DFT results

When NaP in P212121 is calculated with r2SCAN, the hole mass (along a) is 0.60 m_e, the hole mass (along c) is 0.83 m_e and the hole mass (along b) is 1.7 m_e.
We ran r2SCAN on Li2MnH5 in Pmn21 and found that its hole mass (along a) is 0.44 m_e.
When CsSr2Cr2F11 in I4/mmm is calculated with r2SCAN+U, the hole mass (in the ab plane) is 43 m_e.
We ran r2SCAN+U+rVV10 on TlSrMnCl6 in P-3 and found that its hole mass (in the ab plane) is 4.0 m_e and its hole mass (along c) is 7.0 m_e.